Computed values

Co5Si6 (Immm) | DFT-PBEsol | bulk modulus 212 GPa
In3Se2S (P3m1), at a pressure of 3 GPa | r²SCAN+D3(BJ) | bulk modulus 49 GPa
P3Te2S2 (C2/m) | PET-MAD-S 1.6 (machine-learned potential) | bulk modulus 20 GPa
CeLu2In3 (P4/mmm) | PET-OMat-S (machine-learned potential) | bulk modulus 51 GPa
Ti4Mn3Rh (P4/mmm) | MACE-MPA-0 (machine-learned potential) | bulk modulus 172 GPa
W2IrPtNi2 (P4mm), lattice fixed to that of W2CoPtNi2 | DFT-r2SCAN | bulk modulus 343 GPa
hcp Al (P63/mmc) | DFT (LDA) | bulk modulus 80 GPa; vs experiment: Al (Fm-3m): bulk modulus 70 GPa (approximate)
CoAgInSb (P2/m) | SevenNet-0 (machine-learned potential) | bulk modulus 79 GPa
Cu2HPTe4 (P1) | SevenNet-0 (machine-learned potential) | bulk modulus 30 GPa
K2AuCuSe2 (C2/m), lattice fixed to that of Rb2AuCuSe2 | PET-OMAD-S+D3(BJ) (machine-learned potential) | bulk modulus 14 GPa
Ag8Al (C2/m) | PET-OMat-S (machine-learned potential) | bulk modulus 89 GPa
TaSn2 (P6_422) | DFT-PBEsol | bulk modulus 129 GPa
NiRu6Al (P4/mmm), on the lattice of NiCu6Al | DFT-PBEsol | bulk modulus 513 GPa
Hf6Ga2C (P4/mmm) | DFT-r2SCAN | bulk modulus 136 GPa
Cu5Al3 (P3m1) | DFT-r2SCAN | bulk modulus 128 GPa
Ba3ZnP2O (P4/mmm) | MACE-MPA-0 (machine-learned potential) | bulk modulus 33 GPa